tetragonal Sc4ZnSb5 in I4/m, no. 87 by r2SCAN+rVV10 → density 5.67 g/cm³, energy above competing phases 132 meV/atom, cohesive energy 4.03 eV/atom, states at Fermi level 0.40 per eV per atom